Simulation summary

At the r²SCAN level, O₆Pu₂Tl (P-31m) shows a formation enthalpy of -2.38 eV per atom.